Simulation summary

Calculations on RuO4* → RuO3* + O* on Ru(0001) precovered with 7.9 H/nm² (A = 1.02 nm²) with harmonic transition-state theory on optB88-vdW//rev-vdW-DF2 (remark: the same calculation in rev-vdW-DF2 missed its lab check on clean surfaces' barriers; an adsorbed state may be short-lived; it may split as it lands; no saddle, as the path falls straight to the products; may be too fast, as any rise to the separated fragments isn't counted) yield a log10 of the forward rate constant in s⁻¹ (200 °C) of 13.0, a log10 of the forward rate constant in s⁻¹ (300 °C) of 13.1 and a log10 of the forward rate constant in s⁻¹ (400 °C) of 13.1.

With harmonic transition-state theory on RPBE//rev-vdW-DF2, we obtain for the reaction MoH2Cp2* → MoH2(Cp)* + (Cp)* on Mo(110) precovered with 11.4 H per nm² (A = 1.75 nm²) (remark: an adsorbed state may be short-lived; may be too fast, as any rise to the separated fragments isn't counted) a log10 of the forward rate constant in s⁻¹ (200 °C) of 12.3, a log10 of the forward rate constant in s⁻¹ (300 °C) of 12.3 and a log10 of the forward rate constant in s⁻¹ (400 °C) of 12.3.